compound & symmetry & case & theory & remark & result \\
\hline
amorphous mixed oxide of indium, gallium and zinc in the atomic proportions 1:2:1 & - & Ga atom (neighbours O at 1.84, 1.84 and 1.86 Å; H at 1.66 Å; nearest metal In at 3.01 Å; 1.66 Å from the defect) at an O vacancy holding one H (charge +1; as H on metal; the missing O was bonded to 1 In, 1 Ga and 1 Zn; nearest metals Ga at 1.8 Å, In at 2.1 Å, Zn at 2.5 Å, Ga at 2.8 Å and Zn at 3.4 Å) & HSE06 on r2SCAN geometries & such values missed their lab check; a learned potential made the glass & ⁷¹Ga quadrupolar coupling constant C_Q 14.2 MHz; asymmetry parameter of the nuclear quadrupole interaction 0.57 \\
monoclinic B$_4$C & Cm, no. 8 & interstitial titanium atom, Δμ$_i$ = 0 for all elements, relative to the elemental phases & HSE & a lower state may be missing; a hybrid suits this metal reservoir poorly; not checked against measurements & energy of formation for net charge 0 with the electron chemical potential at the VBM 4.63 eV; energy of formation for net charge -1 with the electron chemical potential at the VBM 7.16 eV; energy of formation for net charge -2 with the electron chemical potential at the VBM 10.50 eV \\
clean TiN(100) surface & - & MoCl5 adsorbed on a full inhibitor layer of pivalic acid (bound by tBuCOOH → C5H9O2* + ½ H2; 3.9 per nm²), slab cell with a surface area of 1.78 nm² & r2SCAN+rVV10 & not checked against measurements; the adsorbed precursor is ionized, so this holds only at about one per cell; the reference layer relaxed to a lower form & molecular ΔE$_{ads}$ (negative for binding) -1.63 eV \\
aqueous Si–N cleavage of the Si(NH$_2$)$_3$-N(SiH$_3$)$_2$ cluster model of SiN_x with water as the reactant and H$_3$PO$_4$ as the promoter & - & with 3 extra explicit water molecules and 1 M etchant, via an associative route & r2SCAN-D4/SMD//B3LYP-D4 & this method missed its lab check & Gibbs energy of the fourth transition state relative to the separated reactants (Si-O forms and H transfer, 25 °C) -17.2 kJ/mol; relative Gibbs energy of intermediate 4 (adduct, 25 °C, separated reactants taken as zero) -87.6 kJ/mol; free energy of the fifth transition state (hydrogen transfer) with respect to the isolated reactants at 25 °C -54.9 kJ/mol; Gibbs free energy at 25 °C of adduct intermediate Int5 referenced to the infinitely separated reactants -54.7 kJ/mol; Gibbs free energy of TS6 (Si-N bond cleavage) relative to the separated reactants at 25 °C -27.2 kJ/mol; ΔG of the product complex vs. separated reactants (25 °C) -100.8 kJ/mol \\